LAK on r²SCAN geometries gives an In atom (bonded to 6 O; 1.90 Å from the defect) at an O vacancy (charge +2; the missing O was bonded to 3 In; nearest metals In at 1.9 Å, In at 2.3 Å, In at 2.3 Å, Ga at 3.0 Å and Ga at 3.5 Å) in a-InGaZnO4 (cooling rate 3 K/ps) (remark: such values missed their lab check, which had only other elements; a learned potential made the glass) an indium-115 quadrupolar coupling C_Q of 155 MHz.